First-principles data

| Crystal | Space group | Functional | Total magnetic moment per atom [Bohr magnetons per atom] |
|---|---|---|---|
| Zr<sub>2</sub>InCuS<sub>6</sub> | P2<sub>1</sub>/m | r2SCAN+rVV10 | 0.00 |